Simulation summary

* Li4ICl3 [Pm-3m]: PET-OMAD-S (machine-learned potential) (remark: doubtful: the cell and its end members may not have kept one structure) formation energy referenced to the Fm-3m phases of LiCl and LiI 68.80 meV per atom